First-principles data

| Formula | Case | Theory | Remark | Mean per-molecule reaction energy (ΔE) [eV] | Reaction energy for refilling the vacancy left by the most weakly bound molecule [eV] |
|---|---|---|---|---|---|
| clean tungsten (110) surface | full inhibitor layer of methoxytrimethylsilane (bound by SiMe3(OMe) → SiC4H11O* + ½ H2), supercell area 1.48 nm², surface density 2.7 molecules per nm² | r2SCAN+rVV10 | this method missed its lab check on layers' densities and losses; a molecule has in effect broken | -1.23 | -0.99 |
| amorphous Si<sub>3</sub>N<sub>4</sub> with 4.3×10¹⁴ cm⁻² NH<sub>2</sub> and 4.3×10¹⁴ cm⁻² NH | full inhibitor layer of phenol (bound by phenol → C6H5O* + H*, opening a bond of the surface), supercell area 1.16 nm², surface density 1.7 molecules per nm² | HSE06-D3(BJ)//r2SCAN+rVV10 | r2SCAN+rVV10 missed its lab check on layers' densities and losses; one patch of a glass that a learned potential made; sensitive to the site; the slab has a lower form | -1.85 | -1.81 |
| clean molybdenum (110) surface | full inhibitor layer of benzenethiol (bound by PhSH → C6H5* + S* + ½ H2), supercell area 1.54 nm², surface density 2.0 molecules per nm² | rev-vdW-DF2//r2SCAN+rVV10 | r2SCAN+rVV10 missed its lab check on layers' densities and losses; the first product reacted further; this form may be reached only by further steps | -5.05 | -4.53 |
| bare Cu(111) | full inhibitor layer of 2,2,6,6-tetramethyl-3,5-heptanedione (enol) (bound by Hthd → C11H19O2* + ½ H2), 1.48 nm² cell, 1.3 molecules per nm² | RPBE//r2SCAN+rVV10 | r2SCAN+rVV10 missed its lab check on layers' densities and losses | 1.65 | 1.78 |
| clean CoSi<sub>2</sub>(111) terminated by a Si-Co-Si trilayer | full inhibitor layer of (dimethylamino)trimethylsilane (bound by SiMe3(NMe2) → SiC5H14N* + H*), supercell area 1.10 nm², surface density 2.7 molecules per nm² | optB88-vdW//r2SCAN+rVV10 | r2SCAN+rVV10 missed its lab check on layers' densities and losses | -0.82 | -0.75 |
| (0001) facet of hexagonal La<sub>2</sub>O<sub>3</sub> bearing 10.0 hydroxyl (OH) groups per square nanometer | full inhibitor layer of butanethiol (bound by BuSH + OH* → C4H9S* + H2O), supercell area 1.20 nm², surface density 5.8 molecules per nm² | rev-vdW-DF2//r2SCAN+rVV10 | r2SCAN+rVV10 missed its lab check on layers' densities and losses; the slab has a lower form | -0.07 | 0.04 |
| clean cobalt (0001) surface | full inhibitor layer of aniline (bound by aniline → C6H6N* + ½ H2), supercell area 1.47 nm², surface density 2.0 molecules per nm² | optB88-vdW//r2SCAN+rVV10 | r2SCAN+rVV10 missed its lab check on layers' densities and losses | -1.03 | -0.84 |
| amorphous Al<sub>2</sub>O<sub>3</sub> surface with an OH density of 7.2 nm⁻² | full inhibitor layer of aniline (bound by aniline + OH* → C6H6N* + H2O), supercell area 1.11 nm², surface density 4.5 molecules per nm² | HSE06-D3(BJ)//r2SCAN+rVV10 | r2SCAN+rVV10 missed its lab check on layers' densities and losses; one patch of a glass that a learned potential made; the full layer is unfavourable at 200 °C and 100 Pa; the slab has a lower form | 0.17 | 0.28 |
| amorphous Ta<sub>2</sub>O<sub>5</sub> surface with an OH density of 4.7 nm⁻² | full inhibitor layer of (dimethylamino)trimethylsilane (bound by SiMe3(NMe2) + H* → SiC3H9* + C2H7N), supercell area 1.27 nm², surface density 3.9 molecules per nm² | HSE06-D3(BJ)//r2SCAN+rVV10 | r2SCAN+rVV10 missed its lab check on layers' densities and losses; one patch of a glass that a learned potential made; the slab has a lower form | -1.15 | -0.81 |
| bare TiSi<sub>2</sub>(001) in the C54 phase | full inhibitor layer of acetic acid (bound by AcOH → C2H3O2* + H*), supercell area 1.57 nm², surface density 3.2 molecules per nm² | optB88-vdW//r2SCAN+rVV10 | r2SCAN+rVV10 missed its lab check on layers' densities and losses; the slab has a lower form | -2.31 | -2.31 |
| clean ruthenium (0001) surface | full inhibitor layer of 3-hexyne (bound by hexyne → C6H9* + ½ H2), supercell area 1.57 nm², surface density 3.2 molecules per nm² | rev-vdW-DF2//r2SCAN+rVV10 | r2SCAN+rVV10 missed its lab check on layers' densities and losses | -2.43 | -1.17 |
| hydroxylated m-ZrO<sub>2</sub>(-111) with 4.5 bridging OH/nm² | full inhibitor layer of butylphosphonic acid (bound by BuPO3H2 + OH* → PC4H10O3* + H2O), supercell area 1.33 nm², surface density 4.5 molecules per nm² | r2SCAN+rVV10 | this method missed its lab check on layers' densities and losses | -1.75 | -1.68 |
| amorphous SiO2 with 4.1 OH per nm² | full inhibitor layer of butanoic acid (bound by nPrCOOH + OH* → C4H7O2* + H2O), 1.45 nm² cell, 3.4 molecules per nm² | rev-vdW-DF2//r2SCAN+rVV10 | r2SCAN+rVV10 missed its lab check on layers' densities and losses; one patch of a glass that a learned potential made; the slab has a lower form | 0.01 | 0.01 |
| amorphous TiO<sub>2</sub> surface with an OH density of 4.1 nm⁻² | full inhibitor layer of bis(dimethylamino)dimethylsilane (bound by SiMe2(NMe2)2 + H* → SiC4H12N* + C2H7N), supercell area 1.46 nm², surface density 2.0 molecules per nm² | HSE06-D3(BJ)//r2SCAN+rVV10 | r2SCAN+rVV10 missed its lab check on layers' densities and losses; one patch of a glass that a learned potential made | -1.45 | -1.25 |
| clean platinum (111) surface | full inhibitor layer of acetylacetone (enol) (bound by Hacac → C5H7O2* + ½ H2), supercell area 1.67 nm², surface density 2.4 molecules per nm² | rev-vdW-DF2//r2SCAN+rVV10 | r2SCAN+rVV10 missed its lab check on layers' densities and losses; the first product reacted further | -0.91 | -0.69 |
| OH-terminated a-MoO<sub>3</sub> (4.1 OH/nm²) as a model for molybdenum native oxide | full inhibitor layer of butanal (bound by butanal → C4H8O*), supercell area 1.46 nm², surface density 4.8 molecules per nm² | rev-vdW-DF2//r2SCAN+rVV10 | r2SCAN+rVV10 missed its lab check on layers' densities and losses; one patch of a glass that a learned potential made; some protons have moved; this layer may not form | -0.52 | -0.46 |